First-principles data

HSE06 gives N-site O adjacent to a vacant Al site in wurtzite AlN (charge +1, spin 3/2, about Cs symmetry, nucleus: O with 3 Al at 1.83 to 1.84 Å, part of the defect, 3.49 Å from the atom with the most spin) (remark: a state with opposed spins is lower; the ground state is unsure) a principal component of A(¹⁷O) with the smallest absolute value of -0.23 MHz, a ¹⁷O HFC principal value A_ii (second largest in magnitude) of -0.27 MHz, an oxygen-17 hyperfine interaction tensor eigenvalue farthest from zero of -2.37 MHz and a core contribution to the ¹⁷O Fermi contact term of 0.54 MHz. optB88-vdW//rev-vdW-DF2 predicts that the reaction Rh(CH2CHCH2)* → Rh* + CH2CHCH2* on Rh(111) precovered with 11.9 O per nm² (1.01 nm² cell) (remark: the same calculation in rev-vdW-DF2 missed its lab check on clean surfaces' barriers; the barrier may be too high, as the path starts above the reactants' lowest state; the layer rearranges into a higher form than its reference, and a lower one may exist) has a transition-state destabilization relative to the clean surface, both energies referenced to the gas (positive = less stable) of 1.94 eV. LDA gives antipolar orthorhombic (Pbca) ZrO2 with C on 6.25% of the cation sites (stress-free, one quasi-random Zr30C2O64 cell) (remark: not checked against measurements) a total energy difference with respect to the polar Pca2_1 polymorph of -3.8 meV per formula unit. r²SCAN+rVV10 gives one Ne atom in Si46N32C26H28 model of a-SiCN:H at 21 at% H (most favorable site in one cell, center to nearest glass atom 2.54 Å before insertion, shortest contact after insertion 2.55 Å for Ne–H) (remark: not checked against measurements; the glass is a bond-switching model) an E(host + dissolved gas) − E(host) − E(free gas) of -0.16 eV and a ΔZPE of dissolution of 0.01 eV. ωB97M-V//ωB97X-D3(BJ) gives the gas-phase dissociation SiH2Cl⁺ → SiH2⁺ + Cl (remark: not checked against measurements) a ΔE of dissociation at 0 K of 4.90 eV. r²SCAN predicts that an unsaturated bond on a C atom bonded to three Si atoms, close to the interface of SiO2 on the polar faces of 4H-SiC, model 3 (0.9 Å deep in 4H-SiC, interface 2, C-face (000-1) 4H-SiC/SiO2) (remark: one site in one model; the same calculation in HSE06 failed its lab check) has a trap energy E_T − E_V for the 0/-1 transition, with E_V of 4H-SiC of 1.40 eV. transition-state theory on r²SCAN+rVV10 predicts that H2 adsorbed on a full inhibitor layer of acetylacetone (enol) (bound by Hacac → C5H7O2* + ½ H2; 3.3 per nm²) on clean Mo(110) (at a gas pressure of 10 Pa, in a 1.54 nm² simulation cell) (remark: this method missed its lab check on layers' densities and losses) has a log10 of the equilibrium fractional coverage of the molecular (non-dissociated) precursor state at 250 °C, ignoring its reactions of -7.0. RPA@PBEsol on r²SCAN+rVV10 geometries predicts that single-layer WSe2 capped with one H-WSTe layer (S-W-Te, Te outermost) in AbA-CaC stacking order (sites labeled bottom to top, uppercase for anions and lowercase for cations, strained to the same lattice parameter) (remark: not checked against measurements; sensitive to the layer spacing, which this method didn't relax) has a ΔE relative to AbA BcB stacking of 7.99 meV per unit cell. HSE06 + Boltzmann transport with a constant mean free path predicts that Rh2B in Pnma (r2SCAN structure, axes b < a < c) (remark: the same calculation in r2SCAN missed its lab check) has a 1/(e·abs(mean R_H)) at 295 K of 5.15 ×10²² cm⁻³ and a Hall mobility per nm of mean free path at 295 K of 0.915 cm2/V·s. ωB97X-D3(BJ) gives the gas-phase reaction CH3CH2SH + Si(OH)(OSiH3)3 → H2O + Si(OSiH3)3(SCH2CH3) (second reactant: a molecular model of a lone silanol; surface modeled: silica) an entropy of activation at 298 K and 1 bar (singlet pathway, from separated reactants) of -225.6 J/(mol K) and a vibrational zero-point component of Δ‡H on the singlet PES referenced to the separated reactants of 3.2 kJ/mol. HSE06 ΔSCF on r²SCAN geometries predicts that an In atom (with a share of the trapped electrons; neighbours O at 2.11, 2.13 and 2.41 Å; nearest metal Zn at 2.61 Å; 4.38 Å from the defect) at interstitial H (charge -1; as a hydroxyl; nearest metals Zn at 2.5 Å, Zn at 2.5 Å, Zn at 2.7 Å, Zn at 3.2 Å and Zn at 3.6 Å) in low-density non-crystalline InGaZnO4 (mass density 5.53 g/cm³) (remark: not checked against measurements; a learned potential made the glass; it may ionize in a larger cell; metals trap two of the electrons, and in HSE06 such forms are almost never as stable as charge +1; includes a lasting rearrangement of the glass; without the cell's charged background, about 0.2 eV higher per unit of positive charge) has an In 3d BE shift vs. mean In BE of the defect-free film of -0.87 eV. ωB97M-V/SMD//B3LYP-D4 with no outer waters gives [PtCl3(OH)]²⁻(aq) (square-planar configuration, multiplicity 1) a net atomic charge of platinum from intrinsic atomic orbitals of 0.60 e, an average intrinsic atomic orbital (IAO) charge per Cl ligand of -0.65 e, a q_IAO(OH ligand) of -0.66 e and a max q_IAO(H) of 0.360 e. transition-state theory on r²SCAN+rVV10 predicts that the reaction N-H* + HfI4 → N-HfI3* + HI at a full inhibitor layer of acetic acid (bound by AcOH + NH2* → C2H3O2* + NH3; 4.3 per nm²) on amorphous Si3N4 surface with 4.3 NH2 nm⁻² and 4.3 NH nm⁻² (at a gas pressure of 10 Pa, in a 1.16 nm² simulation cell) (remark: not checked against measurements; its edge-sharing tetrahedra may be unusually reactive; one patch of a glass that a learned potential made; the slab has a lower form; with estimated vibrations) has a log10(net TOF / s⁻¹) at 150 °C, without competing reactions of -7.8, a log10(net TOF / s⁻¹) at 250 °C, without competing reactions of -5.2 and a log10(net TOF / s⁻¹) at 350 °C, without competing reactions of -4.8. B2GP-PLYP-D3(BJ)//ωB97X-D3(BJ) gives the gas-phase dissociation MgCpH → MgCp + H (remark: not checked against measurements) a ΔE_diss(0 K) of 2.93 eV. ωB97M-V//r²SCAN+rVV10 gives the reaction O-H* + Ru(tmm)(CO)3 → O-Ru(CO)3(tmm·H)* (Ru(tmm)(CO)3 = tricarbonyl(trimethylenemethane)ruthenium) at a full inhibitor layer of 1,3-dimethylimidazol-2-ylidene (bound by IMe + H* → C5H9N2*; 0.7 per nm²) on methyl-terminated amorphous SiO2 with residual OH (2.8 Si-CH3 and 1.4 OH per nm²), a model of SiOCH (surface cell area 1.45 nm²) (remark: not checked against measurements; from a constrained structure, not a true saddle; one patch of a glass that a learned potential made; the slab may have a lower form; the true top may be higher) a saddle-point energy relative to the isolated reactants of 0.61 eV, a surface reaction barrier starting from the adsorbed state of 1.20 eV and a ΔE_TS, inhibited minus uninhibited surface, each at its best site of -0.02 eV. PBE0-D3(BJ) gives the gas-phase reaction Si(nPr)(OMe)3 + NH3 → Si(NH2)(OMe)3 + C3H8 a modulus of the imaginary harmonic frequency of the transition structure of 1400 cm-1, a breaking N-H bond length in the transition state of 1.331 Å, a breaking Si-C bond length in the transition state of 2.292 Å, an internuclear distance of the partially formed C-H bond in the activated complex of 1.356 Å and an internuclear distance of the partially formed Si-N bond in the activated complex of 1.860 Å. ωB97M-V//ωB97X-D3(BJ) (ωB97X-V for some structures) predicts that the reactant complex of the gas-phase oxidative addition MoCp(CO)(NO) + H2O → MoHCp(OH)(CO)(NO) (multiplicity: singlet) (remark: not checked against measurements) has an enthalpy minus the summed enthalpies of the isolated reactants, all at 298 K of -94.6 kJ/mol. r²SCAN on PBEsol geometries gives randomly distributed Si_Mo substitutional defects in Mo5Si3 in I4/mcm (concentration 10% on the molybdenum sublattice, 6.2 per 100 sites overall) a N(E_F) of 0.56 states/(eV atom). r²SCAN predicts that interstitial Si at the C core of the basal 90° Shockley partial in SiC in P63mc (4H polytype, Burgers vector 1/3⟨1-100⟩, line along ⟨11-20⟩, glide plane (0001), core structure: glide set, with the double-period reconstruction, one defect per 12.3 Å of line) (remark: this method missed its lab check in Si) has a segregation energy from the bulk (charge state +2) to the dislocation core (charge state +1), Fermi level at mid-gap, sign chosen so that positive means attraction of 5.55 eV, an E_b to the dislocation (q = +2, E_b > 0 attractive) of 4.89 eV, an E_b to the dislocation (q = +1, E_b > 0 attractive) of 6.35 eV and an E_b to the dislocation (q = 0, E_b > 0 attractive) of 6.59 eV. HSE06 predicts that O-site C adjacent to a vacant O site in ferroelectric orthorhombic HfO2 (charge -1, spin 1/2, on the O site with 3 Hf at a mean 2.10 Å and the O site with 4 Hf at a mean 2.18 Å, about C1 symmetry, nucleus: O with 3 Hf at 2.05 to 2.17 Å, 3.74 Å from the atom with the most spin) (remark: this charge is never the stable one; the electron may be partly the host's own) has a local p-channel spin population (PAW-sphere projection) of 0.011 electrons. RPBE//rev-vdW-DF2 predicts that the reaction Si3H8* → SiH3SiH2* + SiH3* on Si-terminated C54-TiSi2(111) precovered with 10.3 Cl per nm² (1.36 nm² cell) (remark: the surface itself rearranges; the layer rearranges into a higher form than its reference, and a lower one may exist; the layer rearranges into a lower form than its reference; the layer has a lower arrangement that the search missed; the saddle has no imaginary mode on a rigid slab; counts from the reactant's rearranged layer; the top may be too high, as its layer is in a higher form than the reactant's; may include a further rebuilding of the surface) has a reverse activation energy relative to the separately adsorbed products of 1.84 eV. binary-encounter-Bethe (BEB) theory on Hartree-Fock orbitals with an ωB97M-V threshold predicts that gaseous YO (name: yttrium monoxide) (remark: not checked against measurements; Hartree-Fock's electronic state may differ from DFT's) has a peak total electron-impact ionisation cross-section of 7.12 Å² and an electron kinetic energy at the ionisation cross-section peak (E_peak) of 59 eV. one-shot HSE06 on r²SCAN+rVV10 orbitals and geometries predicts that a slab model of the orthorhombic Pca21 Hf0.5Zr0.5O2 (001) surface (free-standing, 6 cation layers) ([001] polar axis, Hf and Zr on alternating atomic planes, coverage per 26 Å² of 1 OH⁻ (positive face) and 1 H⁺ (negative face)) (remark: not checked against measurements; sensitive to the arrangement of H; the k-mesh can miss a band edge) has a surface ionization energy at the positive end of the polarization of 7.26 eV, a VBM depth below the vacuum level of the negative polar face of 7.12 eV, an EA of the positively polarized surface of 2.19 eV, a P− surface electron affinity of 2.05 eV and a calculated energy gap (counting any surface states) of 5.06 eV. B3LYP-D4/C-PCM predicts that the transition state in the aqueous cleavage of the Ge-H bond of GeH(GeH3)2-H (a cluster model of germanium) by HF2⁻ (6 further explicit waters, etchant at 1 mol/L, direct path with no adduct; at this point: Ge-F forms, Ge-H breaks and H transfer) has a Ge–H distance to the leaving group of 1.955 Å, an abs(ν_imag) of 536 cm-1, a r(Ge–F, forming) of 2.021 Å and a ∠(forming bond, bond to LG) of 178 deg. HSE06 (relaxed in HSE06) + transition-state theory with r²SCAN prefactors gives V_O in amorphous In-Ga-Zn-O (In:Ga:Zn = 2:1:3 at. ratio) (sample #6, 162 atoms) (remark: a learned potential made the glass; not checked against measurements) a log10 of the defect diffusion coefficient in cm²/s at 200 °C, with the Fermi level at the CBM and trapping at charge 0 of -15.2. HSE06 on r²SCAN geometries gives an O atom (bonded to 1 In and 3 Zn; 3.07 Å from the defect) at an O vacancy holding one H (charge +1; as H on metal; the missing O was bonded to 1 In and 3 Zn; nearest metals Zn at 1.8 Å, In at 2.1 Å, Zn at 2.3 Å, Zn at 2.5 Å and Zn at 3.6 Å) in amorphous In-Ga-Zn oxide (In:Ga:Zn = 1:1:2) (remark: such values missed their lab check; a learned potential made the glass) a NQCC C_Q for ¹⁷O of 1.82 MHz. transition-state theory on r²SCAN+rVV10 predicts that the reaction [C2H3O2]* + AlMe2(OiPr) → Me* + [C2H3O2]AlMe(OiPr)* (AlMe2(OiPr) = isopropoxodimethylaluminium) at a full inhibitor layer of acetic acid (bound by AcOH → C2H3O2* + ½ H2; 7.6 per nm²) on clean Ru(0001) (at a gas pressure of 10 Pa, in a 1.57 nm² simulation cell) (remark: not checked against measurements; with estimated vibrations) has an E_a(from adsorbed state, 250 °C) in the Arrhenius rate law of 1.73 eV, a lg(A/s⁻¹) for the forward reaction of the adsorbed reactant, T = 250 °C of 13.1, a log10 of the rate constant from the adsorbed state in s⁻¹ at 250 °C of -3.6, a log10(k_rev/s⁻¹) at 250 °C of -1.2 and a log10(r_fwd / s⁻¹) per site at 250 °C, reverse reaction neglected of -8.4. PBEsol on r²SCAN+rVV10 geometries predicts that a free-standing (10-10) film of 2 cation layers cut from hexagonal (P-3m1) La2O3 (Miller indices referred to a 3.9 × 3.9 × 6.1 Å cell, clean surface) (remark: not checked against measurements; it may have no barrier to the lower form; only metastable) has a surface energy σ (mean of both faces) of 1.31 J m⁻², an energy relative to the bulk hexagonal (P-3m1) phase of 975.3 meV per cation and an absolute electrostatic potential energy difference between the vacuum regions on either side of the slab of 0.00 eV. PBEsol on HSE06 geometries gives a substitutional Cr impurity in diamond cubic Si (charge 0, spin 1, about Td symmetry, nucleus: Si with 4 Si at 2.35 to 2.36 Å, 3.87 Å from the atom with the most spin, mean of 12 alike) (remark: may be spin-contaminated; the isotropic part lacks core polarization) a Fermi-contact hyperfine coupling a for silicon-29 of -9.56 MHz and a b(²⁹Si) (A∥ = a + 2b) of -0.10 MHz. ωB97M-V/SMD//B3LYP-D4 with 12 explicit outer waters gives [TiO(C3H4O4)(H2O)4]2+ in water (octahedral, singlet, ligand bound by 1 carboxyl O, protonated at carboxyl O ×2; ligand, in any protonation state: malonate) a total outer-water charge (IAO) of 0.85 e. transition-state theory on optB88-vdW//r²SCAN+rVV10 gives HfCl4 adsorbed on a full inhibitor layer of pyridine (bound by pyridine → C5H4N* + ½ H2; 4.5 per nm²) on clean (100)-oriented TiN surface (at a gas pressure of 10 Pa, in a 1.78 nm² simulation cell) (remark: not checked against measurements; with estimated vibrations) a log10 of the equilibrium fractional coverage of the molecular (non-dissociated) precursor state at 250 °C, ignoring its reactions of -8.5. DD-PBE0 gives oxygen interstitial defect in amorphous In-Ga-Zn oxide of metal composition In:Ga:Zn = 1:4:1 (at a site where it rests at charge 0 as a peroxide ion, with O bonded to Zn at 1.96 Å, Ga at 2.08 Å, and O bonded to Ga at 1.88 Å, Zn at 2.08 Å) (remark: a learned potential made the glass; not checked against measurements, and a related check on crystals missed; a single hole may be bound too weakly; one site in one model) a (0/1-) defect level below the bottom of the conduction band of 0.99 eV, a (1-/2-) defect level below the bottom of the conduction band of 1.60 eV, an acceptor ionization energy (0/1-) of 3.18 eV and a (1-/2-) defect level above the top of the valence band of 2.56 eV.